Crystal & Space group & System & Method & Remark & Result \\
\hline
hexagonal FeO$_3$Y & P6$_3$/mmc, no. 194 & +4.5% biaxial strain in the (0001) plane & MACE-MPA-0 (machine-learned potential) & not the ground state & energy relative to the unstrained cell 26.33 meV/atom; mean in-plane stress, positive in tension 6.991 GPa \\
monoclinic O$_3$Rb$_2$Te & C2/m, no. 12 & -1% biaxial strain in the (010) plane & GGA-PBEsol & - & energy relative to the unstrained cell 0.710 meV/atom; mean in-plane stress, positive in tension -0.379 GPa \\
ScGa2AlO6 & R3 & -2.4% uniaxial strain along [0001] & GGA-PBEsol & - & energy relative to the unstrained cell 4.782 meV/atom; uniaxial stress, positive in tension -6.172 GPa \\
In4P3N & P-43m & +0.8% biaxial strain in the (001) plane & MACE-MPA-0 (machine-learned potential) & - & energy relative to the unstrained cell 0.845 meV/atom; mean in-plane stress, positive in tension 0.735 GPa \\
anatase O$_2$Ti & I4$_1$/amd, no. 141 & -1.5% uniaxial strain along [001] & r²SCAN & - & energy relative to the unstrained cell 1.302 meV/atom; uniaxial stress, positive in tension -1.838 GPa \\
Ni3Sn2Sb2 & C2/m & -3% uniaxial strain along [001] & MACE-MPA-0 (machine-learned potential) & - & energy relative to the unstrained cell 4.965 meV/atom; uniaxial stress, positive in tension -2.911 GPa \\
orthorhombic Co$_6$RhRu & Pmm2, no. 25 & +1.8% shear strain between [010] and [001] & PET-OMat-S (machine-learned potential) & - & energy relative to the unstrained cell 1.128 meV/atom; shear stress 1.677 GPa \\
orthorhombic CoMnNiPd & Pmm2, no. 25 & +4.5% biaxial strain in the (001) plane & MACE-MPA-0 (machine-learned potential) & - & energy relative to the unstrained cell 49.32 meV/atom; mean in-plane stress, positive in tension 12.52 GPa \\
trigonal HgTe$_4$Zn$_3$ & P3m1, no. 156 & -1.5% biaxial strain in the (11-20) plane & r²SCAN & - & energy relative to the unstrained cell 3.743 meV/atom; mean in-plane stress, positive in tension -1.298 GPa \\
Ti4MoC5 & R-3m & +1.5% uniaxial strain along [0001] & GFN1-xTB (tight binding) & - & energy relative to the unstrained cell 1.991 meV/atom; uniaxial stress, positive in tension 4.175 GPa \\
YSc5GaN7 & Cm & +2.4% biaxial strain in the (001) plane & GGA-PBEsol & - & energy relative to the unstrained cell 15.68 meV/atom; mean in-plane stress, positive in tension 8.757 GPa \\
cubic GaSiV$_6$ & Pm-3, no. 200 & -1.5% biaxial strain in the (001) plane & PET-MAD-S 1.6 (machine-learned potential) & - & energy relative to the unstrained cell 3.835 meV/atom; mean in-plane stress, positive in tension -3.300 GPa \\
antifluorite Na2Se & Fm-3m & -1% uniaxial strain along [001] & MACE-MPA-0 (machine-learned potential) & - & energy relative to the unstrained cell 0.337 meV/atom; uniaxial stress, positive in tension -0.401 GPa \\
tetragonal BrClCs$_2$ & P4/mmm, no. 123 & +2.4% biaxial strain in the (001) plane & GGA-PBEsol & - & energy relative to the unstrained cell 4.086 meV/atom; mean in-plane stress, positive in tension 0.863 GPa \\
Mg2TiGeO6 & R3 & -1.6% uniaxial strain along [0001] & rigid-ion Morse (force field) & - & energy relative to the unstrained cell 2.122 meV/atom; uniaxial stress, positive in tension -4.138 GPa \\
MgSiO3 & R3c & -2.4% biaxial strain in the (0001) plane & rigid-ion Morse (force field) & - & energy relative to the unstrained cell 18.17 meV/atom; mean in-plane stress, positive in tension -14.10 GPa \\